Computed values

According to r²SCAN with spin–orbit coupling, free holes in silver orthotellurate (Ag6TeO6) in R-3, No. 148 (remark: The undoped crystal's own electrons and holes change the coefficient by 10 μV/K or more up to 10¹⁹ per cm³ at 600 K and up to 10²⁰ at 900 K, and the second set's often at heavier doping and lower temperature too. Those values, of which some even have their sign reversed, hang on the gap, and on giving electrons and holes the same relaxation time. r2SCAN usually makes a gap too narrow. HSE06 gives these bands a gap of 1.20 eV) has a largest ratio of power factor to scattering time at 300 K of 27 ×10¹⁰ W/(m K² s), a largest ratio of power factor to scattering time at 600 K of 36 ×10¹⁰ W/(m K² s) and a largest ratio of power factor to scattering time at 900 K of 38 ×10¹⁰ W/(m K² s).